Simulation summary

harmonic transition-state theory on rev-vdW-DF2 run on *CH2C(CH)CH2 → *CH2C(C)CH2 + *H on NiAl(100) (Al-terminated) (remark: this method missed its lab check on barriers; an H atom lies under the surface at this top, so a lower path may exist; a much lower path may exist) finished: log10 k_fwd (s⁻¹) at 200 °C = -4.8, log10 k_fwd (s⁻¹) at 300 °C = -1.7, log10 k_fwd (s⁻¹) at 400 °C = 0.5, log10 of the reverse reaction rate per site in s⁻¹ at unit coverages and 300 °C = 0.9
harmonic transition-state theory on rev-vdW-DF2 run on the reaction C2H4* → 2 CH2* on Si-terminated PtSi(011) (axes b < a < c) precovered with 15.8 Si per nm², 1.58 nm² cell (remark: this method missed its lab check on clean surfaces' barriers; the surface itself rearranges; the layer rearranges into a higher form than its reference, and a lower one may exist; the barrier may be too high, as the path starts above the reactants' lowest state; the search may have missed a lower arrangement of the layer) finished: log10 k_fwd (s⁻¹) at 200 °C = -10.7, log10 k_fwd (s⁻¹) at 300 °C = -6.4, log10 k_fwd (s⁻¹) at 400 °C = -3.4
harmonic transition-state theory on RPBE//rev-vdW-DF2 run on elementary step SiH2N(C(CH3)(NCH3))(CH3)* → H* + SiHN(C(CH3)(NCH3))(CH3)* on Ni/Si-terminated NiSi(010), axis setting b < a < c (remark: the surface itself rearranges; the saddle is mainly another motion than the bond's breaking) finished: log10 k_fwd (s⁻¹) at 200 °C = 13.0, log10 k_fwd (s⁻¹) at 300 °C = 13.1, log10 k_fwd (s⁻¹) at 400 °C = 13.1, log10 of the reverse reaction rate per site in s⁻¹ at unit coverages and 300 °C = 10.5
harmonic transition-state theory on RPBE//rev-vdW-DF2 run on CH3CH(CH3)OH* dissociation into CH3CH(CH2)OH* + H* on the Ir(111) surface at an acac coverage of 3.1 nm⁻², 1.61 nm² cell, acac: acetylacetonate (remark: the layer has a lower arrangement that the search missed; the layer rearranges into a higher form than its reference, and a lower one may exist; the search may have missed a lower arrangement of the layer; may be too fast, as any rise to the separated fragments isn't counted; the reactant is unbound in this method, so this means little) finished: log10 k_fwd (s⁻¹) at 200 °C = -2.1, log10 k_fwd (s⁻¹) at 300 °C = 0.4, log10 k_fwd (s⁻¹) at 400 °C = 2.1
harmonic transition-state theory on optB88-vdW//rev-vdW-DF2 run on the reaction RhCl3* + Si* → RhCl2* + SiCl* on Rh(111) precovered with 9.9 Si per nm², 1.01 nm² cell (remark: the same calculation in rev-vdW-DF2 missed its lab check on clean surfaces' barriers; a bond is so stretched that an adsorbate may be little more than its pieces; it may split as it lands; may be too fast, as any rise to the separated fragments isn't counted) finished: log₁₀(k1/s⁻¹), forward step, per site with θ = 1 for each adsorbed reactant, T = 200 °C = 6.1, log₁₀(k1/s⁻¹), forward step, per site with θ = 1 for each adsorbed reactant, T = 300 °C = 7.1, log₁₀(k1/s⁻¹), forward step, per site with θ = 1 for each adsorbed reactant, T = 400 °C = 7.9
harmonic transition-state theory on rev-vdW-DF2 run on CH3N* → CH3* + N* on the Al-terminated D0₂₃ ZrAl3(110) surface (remark: this method missed its lab check on barriers) finished: log10 k_fwd (s⁻¹) at 200 °C = -2.3, log10 k_fwd (s⁻¹) at 300 °C = 0.6, log10 k_fwd (s⁻¹) at 400 °C = 2.7, log10 of the reverse reaction rate per site in s⁻¹ at unit coverages and 300 °C = -3.1
harmonic transition-state theory on optB88-vdW//rev-vdW-DF2 run on Ni(PF3)3* dissociation to Ni(PF3)2* + PF3* on Ni2Al3(10-11)-Al (remark: the same calculation in rev-vdW-DF2 missed its lab check on barriers; no saddle was found on the path) finished: log10 k_fwd (s⁻¹) at 200 °C = 12.5, log10 k_fwd (s⁻¹) at 300 °C = 12.7, log10 k_fwd (s⁻¹) at 400 °C = 12.8
harmonic transition-state theory on optB88-vdW//rev-vdW-DF2 run on SiH3CH3* → SiH2CH3* + H* on Si-terminated NbSi2(10-12) with 13.7 Si/nm² preadsorbed, 1.53 nm² cell (remark: the same calculation in rev-vdW-DF2 missed its lab check on clean surfaces' barriers; the layer has a lower arrangement that the search missed) finished: log10 k_fwd (s⁻¹) at 200 °C = 3.9, log10 k_fwd (s⁻¹) at 300 °C = 5.2, log10 k_fwd (s⁻¹) at 400 °C = 6.1, log10 of the reverse reaction rate per site in s⁻¹ at unit coverages and 300 °C = -1.5, reactive sticking coefficient at 300 °C (log10) = -5.8